DFT results

1. Ac3N3O2Si [P-1, #2], non-spin-polarized: r2SCAN+rVV10 calculated least direct gap 2.10 eV
2. strontium dioxide (SrO2) [I4/mmm, #139]: HSE06 hybrid DFT calculated least direct gap 4.67 eV
3. MgO6Sn2Sr [R3, #146]: HSE06 hybrid DFT calculated least direct gap 3.83 eV
4. Ag4As4Ca3S12Zn [R3, #146]: HSE06 hybrid DFT calculated least direct gap 3.15 eV